orthorhombic MoWSi4 [Cmmm, No. 65] by r²SCAN (remark: doubtful: it includes the strain energy of another functional's geometry) => energy of mixing ΔE_mix (reference states: WSi2 and MoSi2, both in space group I4/mmm) -1.774 meV atom⁻¹